First-principles data

Within rigid-ion Morse (force field), ordered Sn₀.₂₅Ge₀.₂₅Si₀.₅O₂ in Imm2 (+1.2% biaxial strain in the (100) plane) is found to have a strain energy of 4.249 meV atom⁻¹ and a mean in-plane stress (negative in compression) of 5.782 GPa.

Within PET-OMAD-S (machine-learned potential), lead tin selenide (PbSn₄Se₅) in I4/mmm (-2.4% uniaxial strain along [100]) is found to have a strain energy of 1.685 meV atom⁻¹ and an applied uniaxial stress (σ > 0 for tension) of -0.865 GPa.

Al3GaO6 in R-3 (-2% biaxial strain in the (0001) plane) was studied in PET-MAD-S 1.6 (machine-learned potential), where its strain energy equals 12.47 meV atom⁻¹ and its mean in-plane stress (negative in compression) equals -11.68 GPa.

ordered In₀.₂₅Ga₀.₃₇₅Al₀.₃₇₅N in Cm (+0.5% uniaxial strain along [001]) was studied in SevenNet-0 (machine-learned potential), where its strain energy equals 0.222 meV atom⁻¹ and its applied uniaxial stress (σ > 0 for tension) equals 1.155 GPa.

t-zirconium oxide (-1.2% biaxial strain in the (001) plane) was studied in PBE, where its strain energy equals 5.788 meV atom⁻¹ and its mean in-plane stress (negative in compression) equals -6.618 GPa.

Within PET-OMat-S (machine-learned potential), ordered Al₀.₆₂₅Ga₀.₃₇₅N in P4̄ (-2.4% biaxial strain in the (100) plane) is found to have a strain energy of 11.72 meV atom⁻¹ and a mean in-plane stress (negative in compression) of -7.295 GPa.

CuAu-ordered InGaSb2 in P-4m2 (+2% uniaxial strain along [110], other dimensions held) was studied in SCAN, where its strain energy equals 2.280 meV atom⁻¹ and its applied uniaxial stress (σ > 0 for tension) equals 1.234 GPa.

calcium cadmium fluoride (CaCdF₄) in P4/mmm (-1.6% biaxial strain in the (100) plane) was studied in PET-OMAD-S+D3(BJ) (machine-learned potential), where its strain energy equals 3.036 meV atom⁻¹ and its mean in-plane stress (negative in compression) equals -2.424 GPa.

GeBiSbTe₄ in P2 (-1.2% biaxial strain in the (001) plane) was studied in LDA, where its strain energy equals 1.514 meV atom⁻¹ and its mean in-plane stress (negative in compression) equals -0.644 GPa.

Within PBE, ordered Sn₀.₂Si₀.₈C in Imm2 (-4.5% biaxial strain in the (001) plane) is found to have a strain energy of 60.29 meV atom⁻¹ and a mean in-plane stress (negative in compression) of -19.82 GPa.

chromium molybdenum nitride (CrMoN₂) in P6₃/mmc (+3.6% biaxial strain in the (0001) plane) was studied in CHGNet 0.3.0 (machine-learned potential), where its strain energy equals 25.92 meV atom⁻¹ and its mean in-plane stress (negative in compression) equals 10.22 GPa.

Within Stillinger-Weber (force field), Cd7HgS8 in Cm (-2% biaxial strain in the (010) plane) is found to have a strain energy of 8.308 meV atom⁻¹ and a mean in-plane stress (negative in compression) of -2.716 GPa.

Within MACE-MPA-0+D3(BJ) (machine-learned potential), ordered In₀.₅GaAl₀.₅O₃ in R3 (-0.5% biaxial strain in the (0001) plane) is found to have a strain energy of 0.668 meV atom⁻¹ and a mean in-plane stress (negative in compression) of -2.138 GPa.

ordered PtGe₀.₅Si₀.₅ in Pmc2₁ (-1% biaxial strain in the (001) plane) was studied in MACE-MPA-0 (machine-learned potential), where its strain energy equals 2.243 meV atom⁻¹ and its mean in-plane stress (negative in compression) equals -2.249 GPa.

Co₂Ni₂Cu intermetallic in R3̄m (-1.5% biaxial strain in the (0001) plane) was studied in PET-OMat-S (machine-learned potential), where its strain energy equals 6.721 meV atom⁻¹ and its mean in-plane stress (negative in compression) equals -6.767 GPa.

Pt₅Ni₃Ge₂Si₆ in Pm (+2.4% uniaxial strain along [100]) was studied in PET-OMat-S (machine-learned potential), where its strain energy equals 2.469 meV atom⁻¹ and its applied uniaxial stress (σ > 0 for tension) equals 2.245 GPa.